Calculated properties

SnPt2S4Se2 (P3m1, trigonal), substitutional Ge impurity at the Sn site (Ge_Sn), 1/4 substitution / revM11 / theoretical width of the largest electronic gap close to E_F 4.876 eV / theoretical energy gap between occupied and unoccupied states 4.876 eV
Ge3Si13 (Pmm2, orthorhombic), neutral Si on the Ge site (Si_Ge) (site 3 of 3), 32-atom host supercell / B3PW91 / theoretical width of the largest electronic gap close to E_F 1.461 eV / theoretical energy gap between occupied and unoccupied states 1.461 eV
Sn4PtS10 (P-3m1, trigonal) / DFT-LDA / theoretical width of the largest electronic gap close to E_F 0.708 eV / theoretical energy gap between occupied and unoccupied states 0.708 eV
CdGaAsS (R3m, rhombohedral) / HSE06 hybrid DFT / theoretical width of the largest electronic gap close to E_F 1.347 eV / theoretical energy gap between occupied and unoccupied states 1.347 eV